Compound	Case	Method	Remark	Result
dissociation of adsorbed H$_{2}$O into adsorbed OH and H on O-precovered Mo(110) (10.7 O atoms per nm²)	in-plane cell area 1.12 nm²	RPBE//rev-vdW-DF2	the layer has a lower arrangement that the search missed; counts from the reactant's rearranged layer; any barrier to entering the layer is left out	E$_{a}$,app (from the gas-phase reactant) 0.67 eV
the reaction HCOOH* → CHOH* + O* on Ru(0001) precovered with 1.3 PhEt per nm²	1.59 nm² cell, PhEt: ethylbenzene	optB88-vdW//rev-vdW-DF2	the same calculation in rev-vdW-DF2 missed its lab check on clean surfaces' barriers; any barrier to entering the layer is left out	E$_{a}$,app (from the gas-phase reactant) -0.24 eV
loss of one Br atom from adsorbed MoOBr$_{4}$ to the surface, forming MoOBr$_{3}$* and Br*, on Si-terminated MoSi$_{2}$(112) in the tetragonal phase	-	rev-vdW-DF2	this method missed its lab check; further bonds break past the saddle	E$_{a}$,app (from the gas-phase reactant) -3.35 eV
reaction Rh(cod)(Cp)* → Rh(cyclo[CH2CH2CHCHCH2CHCHCH])(Cp)* + H* on Rh(111) precovered with 7.6 O per nm²	1.57 nm² cell, cod: 1,5-cyclooctadiene	rev-vdW-DF2	this method missed its lab check on clean surfaces' barriers; the layer rearranges into a higher form than its reference, and a lower one may exist; the search may have missed a lower arrangement of the layer; any barrier to entering the layer is left out	E$_{a}$,app (from the gas-phase reactant) -0.54 eV
cleavage of adsorbed SiBr$_{2}$Cl$_{2}$ into adsorbed SiBrCl$_{2}$ and one Br adatom on the Si-terminated (021) face of TiSi$_{2}$ in the C49 structure (lattice constants ordered a < c < b)	-	RPBE//rev-vdW-DF2	the saddle is mainly another motion than the bond's breaking	E$_{a}$,app (from the gas-phase reactant) 1.16 eV
reaction Cu(P(CH3)3)(acac)* → Cu(CH3C(O)CHC(CH2)O)(P(CH3)3)* + H* on Al-terminated θ-CuAl2(001)	acac: acetylacetonate	optB88-vdW//rev-vdW-DF2	the same calculation in rev-vdW-DF2 missed its lab check; a reactant or product has no intact minimum	E$_{a}$,app (from the gas-phase reactant) -2.19 eV
bond scission of adsorbed CH$_{3}$C(O)CHO that gives CH$_{3}$C(O)CO* and H* on copper (111)	-	RPBE//rev-vdW-DF2	-	E$_{a}$,app (from the gas-phase reactant) 1.11 eV
dissociation of adsorbed SiF$_{4}$ into adsorbed SiF$_{3}$ and F on Si-precovered Ir(211) (16.4 Si atoms per nm²)	in-plane cell area 1.09 nm²	r2SCAN+rVV10//rev-vdW-DF2	the same calculation in rev-vdW-DF2 missed its lab check on clean surfaces' barriers; the layer is metastable	E$_{a}$,app (from the gas-phase reactant) 0.49 eV; change in apparent activation energy relative to the clean surface, both measured from the gas phase 0.21 eV